Computed values

* metathesis reaction Ti(CH₃)Cl₃ + AlI₃ → TiCl₃I + Al(CH₃)I₂ in the gas phase: ωB97X-D3(BJ) r_Ti–I (new bond in product 1) 2.50 Å, BO_Mayer(Ti–I) of the new bond in product 1 1.30, q_Ti (Hirshfeld, product 1) 0.36 e, d(Al–C) of the new bond in the second product 1.93 Å, MBO of the newly formed Al–C bond in product 2 1.14, Hirshfeld charge of the aluminum atom in the second product 0.44 e